Computed values

Crystal  Space group  Case  Theory  Result
Li<sub>2</sub>CuSn intermetallic  F-43m  (110) facet  DFT-r2SCAN  surface energy γ 0.85 J m-2
HfBr<sub>2</sub>F<sub>2</sub>  P4/mmm  -  r2SCAN+rVV10  sliding energy barrier 3.25 meV Å⁻²; sliding barrier ΔE<sub>slide</sub> (larger value if there are two inequivalent gaps) 3.25 meV Å⁻²
sodium iridium arsenide (NaIr<sub>2</sub>As<sub>2</sub>)  I4/mmm  -  DFT-r2SCAN  magnetic moment 0.00 μ_B/atom
IrSnSb  F-43m  -  DFT-r2SCAN  V/N 21.9 Å³/atom
Ba<sub>2</sub>Hf<sub>5</sub>Be<sub>12</sub> intermetallic  R-3m  (0001) facet  DFT-r2SCAN  E<sub>vac</sub> − E<sub>F</sub> 2.59 eV
silver protactinium telluride (AgPaTe<sub>3</sub>)  Cmcm  -  DFT-HSE06  calculated band gap E<sub>g</sub> 0.33 eV
monoclinic GaAlO<sub>3</sub>  -  -  G0W0 with the Bethe-Salpeter equation (from r2SCAN)  lowest direct exciton energy (G0W0+BSE) 5.93 eV; calculated exciton binding energy included in the optical gap 0.41 eV
Na<sub>3</sub>Sc<sub>2</sub>O<sub>4</sub>F  R-3m  -  GW (G0W0 from r2SCAN)  calculated band gap E<sub>g</sub> 7.11 eV
NiRh<sub>2</sub>Sb<sub>2</sub>Te<sub>4</sub>  Pmn2<sub>1</sub>  -  DFT-r2SCAN  magnetic moment 0.00 μ_B/atom
Ti5Ga3  P63/mcm  -  DFT-r2SCAN  formation energy from the elements -0.48 eV/atom
bismuth mercury titanium oxide (Bi<sub>2</sub>HgTiO<sub>6</sub>)  R3  -  G0W0 from r2SCAN  calculated E<sub>g</sub> (G0W0) 3.39 eV
potassium tungsten phosphide (K<sub>2</sub>W<sub>3</sub>P<sub>3</sub>)  P-6m2  -  DFT-PBE  V/N 24.0 Å³/atom